Simulation summary

Q: What does HSE give for LaRhGe3 (Fmm2, #42)?
A: The density of states within about 0.4 eV of the Fermi energy is 0.257 states/eV per atom.

Task: estimate the PET-OMAD-S (machine-learned potential) result for SrMgPt2Si2 (P-3m1, #164) (remark: without LO-TO splitting).
Answer: ω_max(Γ) 333 cm^-1

Task: estimate the HSE result for Rb2CdF2Cl2 (I4/mmm, #139) (at 3 GPa).
Answer: lowest zone-centre optic mode frequency (negative when imaginary) 56.42 cm^-1

Task: estimate the HSE result for Ca2RuPt3 (R-3m).
Answer: formation energy -0.69 eV/atom